First-principles data

BEEF-vdW (VASP) run on oxygen on Ta(110), after 30 L of O2 at 400 K finished: adsorption energy of the last O atoms = -3.61 eV, mean O adsorption energy = -4.33 eV
the mean of r²SCAN and BEEF-vdW run on O/Pt(111) (1 L O₂ at 450 K) (remark: a saddle wasn't confirmed) finished: adsorption energy of the last O atoms = -1.08 eV, mean O adsorption energy = -1.08 eV
PET-MAD (a learned potential) run on oxygen on Ru(0001) at +2% strain, after 30 L of O2 at 400 K finished: adsorption energy of the last O atoms = -2.27 eV, mean O adsorption energy = -3.23 eV
the mean of r²SCAN and BEEF-vdW run on O/Mo(110) (3 L O₂ at 350 K) finished: adsorption energy of the last O atoms = -3.96 eV, mean O adsorption energy = -4.19 eV
BEEF-vdW (VASP) run on oxygen on Ir(111), after 1 L of O2 at 450 K finished: adsorption energy of the last O atoms = -1.48 eV, mean O adsorption energy = -1.49 eV
r²SCAN (VASP, runs: 64) run on O/Zr(0001) (181 L O₂ at 300 K) finished: adsorption energy of the last O atoms = -5.04 eV, mean O adsorption energy = -5.94 eV
r²SCAN (VASP, hop ceiling: 3, runs: 32) run on oxygen on Ti(0001), after 33.4 L of O2 at 450 K finished: adsorption energy of the last O atoms = -6.09 eV, mean O adsorption energy = -6.20 eV
r²SCAN (VASP, hop ceiling: 0.3) run on O/Ni(111) (106 L O₂ at 400 K) finished: adsorption energy of the last O atoms = -1.40 eV, mean O adsorption energy = -2.18 eV
the mean of r²SCAN and BEEF-vdW run on oxygen on Rh(111), after 300 L of O2 at 600 K (remark: a bulk oxide is more stable) finished: adsorption energy of the last O atoms = -0.93 eV, mean O adsorption energy = -1.64 eV
the mean of r²SCAN and BEEF-vdW run on O adlayer formed by exposing a monolayer of Pt on Ru(0001) to 100 langmuir of O₂ at 300 K finished: adsorption energy of the last O atoms = -0.37 eV, mean O adsorption energy = -0.31 eV
the mean of r²SCAN and BEEF-vdW run on O adlayer formed by exposing a monolayer of Pt on Ir(111) to 3 langmuir of O₂ at 350 K finished: adsorption energy of the last O atoms = -0.64 eV, mean O adsorption energy = -0.57 eV